1. RuPb$_{2}$ in P4$_{2}$/mnm: PBEsol+DMFT largest local d moment surviving at long times in the paramagnet 0.132 μ_B, maximum equal-time d-shell moment 1.468 μ_B, mass enhancement m*/m 1.170
2. TaWMoP3 in R3, Hf substituting for W, 1 in 4: PBEsol+DMFT largest local d moment surviving at long times in the paramagnet 0.091 μ_B, maximum equal-time d-shell moment 1.739 μ_B
3. Ti4SnN2O in Amm2: PBEsol+DMFT largest local d moment surviving at long times in the paramagnet 0.130 μ_B, maximum equal-time d-shell moment 1.555 μ_B, mass enhancement m*/m 1.222
4. Ti$_{2}$WMoC$_{3}$ in P1, Ta-on-Mo substitution, 1 out of 4: PBEsol+DMFT largest local d moment surviving at long times in the paramagnet 0.108 μ_B, maximum equal-time d-shell moment 1.739 μ_B
5. Mg$_{6}$RhAg$_{2}$ in P-3m1, (0001) surface plane, 8.7 Å slab: PBEsol+DMFT largest local d moment surviving at long times in the paramagnet 0.045 μ_B, maximum equal-time d-shell moment 0.871 μ_B, mass enhancement m*/m 1.018
6. Ru$_{3}$CoNi$_{2}$ in Cm, (010) surface plane, 5.2 Å slab: PBEsol+DMFT largest local d moment surviving at long times in the paramagnet 1.035 μ_B, maximum equal-time d-shell moment 1.717 μ_B, mass enhancement m*/m 1.804
7. V$_{5}$S$_{8}$ (pentavanadium octasulfide) in C2/m, Ga-on-S substitution (site 2 of 3), with 12.5% gallium: PBEsol+DMFT largest local d moment surviving at long times in the paramagnet 1.951 μ_B, maximum equal-time d-shell moment 2.420 μ_B
8. Sc$_{4}$TiAl$_{3}$ in P4/mmm, Lu-on-Sc substitution, 1 out of 16: PBEsol+DMFT largest local d moment surviving at long times in the paramagnet 1.970 μ_B, maximum equal-time d-shell moment 2.344 μ_B
9. Mg$_{3}$RhAg$_{2}$, slab cut parallel to the (101) plane, film thickness ~9 Å, plane indexed on the ordered lattice, Zn replacing the outermost Ag atoms: PBEsol+DMFT largest local d moment surviving at long times in the paramagnet 0.030 μ_B, maximum equal-time d-shell moment 0.914 μ_B, mass enhancement m*/m 1.018
10. Hf2NbTe2 in I4/mmm, sheet, 1 layer: PBEsol+DMFT largest local d moment surviving at long times in the paramagnet 0.098 μ_B, maximum equal-time d-shell moment 1.723 μ_B, mass enhancement m*/m 1.055
11. Co$_{5}$Pt$_{3}$Pd$_{2}$ in P4/mmm: PBEsol+DMFT largest local d moment surviving at long times in the paramagnet 1.841 μ_B, maximum equal-time d-shell moment 1.961 μ_B
12. RbMnP in P4/nmm, (101) surface plane, 14.5 Å slab: PBEsol+DMFT largest local d moment surviving at long times in the paramagnet 3.119 μ_B, maximum equal-time d-shell moment 3.345 μ_B